Compound & System & Theory & Remark & I$_{IR}$ per cell (E ⊥ surface) [km/mol] \\
\hline
hydroxylated (101) face of α-cristobalite SiO$_{2}$ with 4.9 OH nm⁻² present as single silanols & band of the Hf-Cl stretch of Cl bonded to Hf (one mode per cell) at the reacting site after the step O-HfCl3* + H2 → O-HfHCl2* + HCl (earlier: HfCl4 binds at O-H and loses Cl as HCl), supercell cross-section 1.6 nm² & HSE06-D3(BJ) & not checked against measurements; the product may have lower forms & 37 \\